Computed values

formula & symmetry & case & expt. & method & remark & γ$_{surf}$ [J/m2] \\
\hline
CaSnO3 & Pnma & (100) surface, 8.5 Å film & - & DFT-r2SCAN & - & 1.50 \\
Co(10-11) surface & P6/mmm & 9.8 Å thick film & Co (phase not stated): mean surface energy 1.95 J/m² (at melting point) & DFT-HSE06 & doubtful: it includes the strain energy of another functional's geometry & 0.53 \\
LaAlSi$_{2}$(11-20) surface & P-3m1 & 4.2 Å thick film & - & DFT-PBEsol & - & 1.13 \\
Sr$_{2}$Cu(100) surface & I4/mcm & 11.4 Å thick film & - & DFT-PBEsol & doubtful: the cells may differ in a second way, such as a distortion that only some of them made, so their differences needn't come from the stated change & 0.38 \\
Sc$_{2}$CoAs(010) surface & Amm2 & 10.7 Å thick film & - & r2SCAN+rVV10 & doubtful: it includes the strain energy of another functional's geometry & 1.55 \\
PtAu & P63/mmc & (10-10) surface, 12.1 Å film & - & PET-OMAD-S (machine-learned potential) & - & 1.16 \\
Ta3W2Ru & P4/mmm & (110) surface, 9.0 Å film & - & r2SCAN+SOC & doubtful: it includes the strain energy of another functional's geometry & 3.08 \\
FeBi$_{2}$F$_{8}$(010) surface & C2/m & 3.7 Å thick film & - & DFT-r2SCAN & - & 0.38 \\
LaAu$_{2}$GaSi(100) surface & P4/nmm & 6.5 Å thick film & - & r2SCAN+D3(BJ) & - & 1.45 \\
SnTaO$_{3}$(100) surface & C2 & 7.7 Å thick film & - & DFT-PBEsol & - & 0.74 \\
LaRuIn$_{4}$(001) surface & Pmma & 14.8 Å thick film & - & PET-OMat-S (machine-learned potential) & - & 0.74 \\
LaAu$_{2}$ZnAl$_{2}$(11-20) surface & P-3m1 & 6.6 Å thick film & - & DFT-r2SCAN & - & 1.12 \\
Mg$_{2}$Pd$_{3}$Sb(11-20) surface & P-3m1 & 4.5 Å thick film & - & r2SCAN+D3(BJ) & - & 1.22 \\
SrTeF$_{6}$(100) surface & C2/m & 8.9 Å thick film & - & DFT-PBEsol & - & 0.16 \\
Si$_{2}$CSn(100) surface & Fmm2 & 5.5 Å thick film & - & PET-OMat-S (machine-learned potential) & - & 0.97 \\
Sr2NiH5 & I4mm & (100) surface, 10.3 Å film & - & SOGGA & doubtful: it includes the strain energy of another functional's geometry & 0.77 \\
ScPdSi(11-20) surface & P-6m2 & 10.6 Å thick film & - & r2SCAN+SOC & doubtful: the cells may differ in a second way, such as a distortion that only some of them made, so their differences needn't come from the stated change & 1.67 \\
SrV$_{3}$O$_{8}$(100) surface & C2/m & 8.6 Å thick film & - & DFT-r2SCAN & - & 1.12 \\
Na$_{2}$MgSnSe$_{4}$(100) surface & I-4 & 13.8 Å thick film & - & DFT-HSE06 & doubtful: it includes the strain energy of another functional's geometry & 0.31 \\
Fe$_{3}$Co(100) surface & P4/nmm & 5.6 Å thick film & - & EAM (force field) & - & 1.83 \\
In$_{2}$AlN$_{3}$(11-20) surface & P-3m1 & 4.7 Å thick film & - & DFT-r2SCAN & - & 2.09 \\
Rb$_{2}$ZrCl$_{4}$Br$_{2}$(010) surface & C2/m & 7.2 Å thick film & - & DFT-r2SCAN & - & 0.09 \\
Nb$_{2}$Mo(001) surface & I4/mmm & 4.9 Å thick film & - & MACE-MPA-0 (machine-learned potential) & - & 2.09 \\
Mg2GeO4 & Pbam & (110) surface, 8.9 Å film & - & DFT-HSE06 & - & 1.79 \\